Calculated properties

Task: estimate the PET-OMAD-S (machine-learned potential) result for CsLiTe (P6̄m2).
Answer: elastic constant C44 8.84 GPa, Poisson's ratio (Hill average) 0.255, longitudinal speed of sound in a polycrystal 2.758 km/s, transverse speed of sound in a polycrystal 1.582 km/s and elastic Debye temperature 158.3 K

Task: estimate the DFT-PBEsol result for MgHfIrGa (F4̄3m).
Answer: elastic constant C44 108.8 GPa and Poisson's ratio (Hill average) 0.349

Q: What does DFT-r2SCAN give for SnGeTe4 (P-42c) (remark: doubtful: it relaxed to a cell whose proportions differ from the given one's by over 8%)?
A: The elastic constant C44 is 15.87 GPa, the highest zone-centre vibration of the computed cell is 248.3 cm⁻¹, the Poisson's ratio (Hill average) is 0.309, the longitudinal speed of sound in a polycrystal is 2.286 km/s, the transverse speed of sound in a polycrystal is 1.202 km/s and the elastic Debye temperature is 119.6 K.

Task: estimate the EAM (force field) result for Ti₂NiPd (P4mm) (remark: doubtful: it relaxed to a cell whose proportions differ from the given one's by over 8%).
Answer: elastic constant C44 79.12 GPa and Poisson's ratio (Hill average) 0.386

Task: estimate the PET-OMat-S (machine-learned potential) result for HgGa4Bi4Te (R3m).
Answer: elastic constant C44 15.47 GPa, Poisson's ratio (Hill average) 0.286, longitudinal speed of sound in a polycrystal 2.895 km/s, transverse speed of sound in a polycrystal 1.584 km/s and elastic Debye temperature 161.5 K

Q: What does MACE-MPA-0 (machine-learned potential) give for MoNb₂CN₂ (I4/mmm)?
A: The elastic constant C44 is 39.72 GPa, the Poisson's ratio (Hill average) is 0.364, the longitudinal speed of sound in a polycrystal is 6.912 km/s, the transverse speed of sound in a polycrystal is 3.198 km/s and the elastic Debye temperature is 478.9 K.

Q: What does MACE-MPA-0 (machine-learned potential) give for Zn₅S₃SeTe (R3m)?
A: The elastic constant C44 is 20.80 GPa, the Poisson's ratio (Hill average) is 0.310, the longitudinal speed of sound in a polycrystal is 4.404 km/s, the transverse speed of sound in a polycrystal is 2.310 km/s and the elastic Debye temperature is 272.0 K.

Task: estimate the DFT-PBEsol result for LiIrTe2 (P-3m1).
Answer: elastic constant C44 37.51 GPa, Poisson's ratio (Hill average) 0.223, longitudinal speed of sound in a polycrystal 3.415 km/s, transverse speed of sound in a polycrystal 2.039 km/s and elastic Debye temperature 243.2 K

Q: What does MACE-MPA-0 (machine-learned potential) give for Sc2InAlN4 (R3m)?
A: The elastic constant C44 is 100.2 GPa, the Poisson's ratio (Hill average) is 0.255, the longitudinal speed of sound in a polycrystal is 8.077 km/s, the transverse speed of sound in a polycrystal is 4.630 km/s and the elastic Debye temperature is 685.2 K.

Task: estimate the SevenNet-l3i5 (machine-learned potential) result for Hf₃AgCu₂ (P4/mmm).
Answer: elastic constant C44 46.80 GPa and Poisson's ratio (Hill average) 0.393

Q: What does MACE-MPA-0 (machine-learned potential) give for BaLaNO (R3m)?
A: The elastic constant C44 is 33.27 GPa, the Poisson's ratio (Hill average) is 0.289, the longitudinal speed of sound in a polycrystal is 4.701 km/s, the transverse speed of sound in a polycrystal is 2.562 km/s and the elastic Debye temperature is 313.3 K.

Q: What does PET-OMat-S (machine-learned potential) give for La3ZnAl3Si2 (P-62m)?
A: The elastic constant C44 is 56.44 GPa, the Poisson's ratio (Hill average) is 0.282, the longitudinal speed of sound in a polycrystal is 4.731 km/s, the transverse speed of sound in a polycrystal is 2.608 km/s and the elastic Debye temperature is 306.4 K.

Q: What does DFT-PBEsol give for calcite lutetium orthoborate?
A: The elastic constant C44 is 69.25 GPa, the Poisson's ratio (Hill average) is 0.314, the longitudinal speed of sound in a polycrystal is 5.937 km/s, the transverse speed of sound in a polycrystal is 3.092 km/s and the elastic Debye temperature is 459.9 K.

Task: estimate the DFT-r2SCAN result for HgInSbSe (R3m).
Answer: elastic constant C44 16.47 GPa, Poisson's ratio (Hill average) 0.318, longitudinal speed of sound in a polycrystal 3.205 km/s, transverse speed of sound in a polycrystal 1.656 km/s and elastic Debye temperature 172.7 K

Q: What does PET-OMAD-S (machine-learned potential) give for GeTe₃ (P4/mmm)?
A: The elastic constant C44 is 5.70 GPa and the Poisson's ratio (Hill average) is 0.362.

Q: What does GFN1-xTB (tight binding) give for ordered BeSe₀.₅Te₀.₅ (I4̄2d)?
A: The elastic constant C44 is 79.31 GPa, the Poisson's ratio (Hill average) is 0.206, the longitudinal speed of sound in a polycrystal is 5.889 km/s, the transverse speed of sound in a polycrystal is 3.585 km/s and the elastic Debye temperature is 440.1 K.

Q: What does MACE-MPA-0 (machine-learned potential) give for ordered Zr₀.₇₅Hf₀.₂₅Zn (P4/mmm)?
A: The elastic constant C44 is 80.41 GPa, the Poisson's ratio (Hill average) is 0.302, the longitudinal speed of sound in a polycrystal is 4.596 km/s, the transverse speed of sound in a polycrystal is 2.449 km/s and the elastic Debye temperature is 308.5 K.

Task: estimate the PET-OMat-S (machine-learned potential) result for Ti₂Nb₃Fe (R3̄m).
Answer: elastic constant C44 67.77 GPa, highest zone-centre vibration of the computed cell 343.2 cm⁻¹, Poisson's ratio (Hill average) 0.332, longitudinal speed of sound in a polycrystal 5.873 km/s, transverse speed of sound in a polycrystal 2.944 km/s and elastic Debye temperature 380.3 K

Task: estimate the PET-OMat-S (machine-learned potential) result for KBTiO₄ (I4̄) (remark: doubtful: the cell is unstable against strain in DFT).
Answer: elastic constant C44 10.05 GPa, Poisson's ratio (Hill average) 0.310, longitudinal speed of sound in a polycrystal 5.856 km/s, transverse speed of sound in a polycrystal 3.070 km/s and elastic Debye temperature 412.8 K

Q: What does MACE-MPA-0 (machine-learned potential) give for Sc₃Ag₂Zn (P4/mmm)?
A: The elastic constant C44 is 49.61 GPa, the Poisson's ratio (Hill average) is 0.285, the longitudinal speed of sound in a polycrystal is 4.437 km/s, the transverse speed of sound in a polycrystal is 2.432 km/s and the elastic Debye temperature is 298.0 K.

Task: estimate the PET-MAD-S 1.6 (machine-learned potential) result for CsBa₂TlI₆ (R3).
Answer: elastic constant C44 2.62 GPa, Poisson's ratio (Hill average) 0.400, longitudinal speed of sound in a polycrystal 1.903 km/s, transverse speed of sound in a polycrystal 0.776 km/s and elastic Debye temperature 68.84 K

Q: What does SevenNet-l3i5 (machine-learned potential) give for Sr₃Lu₂O₅Te (P4/mmm)?
A: The elastic constant C44 is 22.10 GPa, the Poisson's ratio (Hill average) is 0.323, the longitudinal speed of sound in a polycrystal is 4.319 km/s, the transverse speed of sound in a polycrystal is 2.209 km/s and the elastic Debye temperature is 275.4 K.

Q: What does PET-MAD-S 1.6 (machine-learned potential) give for MgAg2SiSe4 (I-4)?
A: The elastic constant C44 is 17.56 GPa, the Poisson's ratio (Hill average) is 0.375, the longitudinal speed of sound in a polycrystal is 3.776 km/s, the transverse speed of sound in a polycrystal is 1.691 km/s and the elastic Debye temperature is 194.0 K.

Task: estimate the GFN1-xTB (tight binding) result for TlGa₄AlP₆ (P3m1).
Answer: elastic constant C44 28.67 GPa, Poisson's ratio (Hill average) 0.275, longitudinal speed of sound in a polycrystal 5.090 km/s, transverse speed of sound in a polycrystal 2.836 km/s and elastic Debye temperature 327.4 K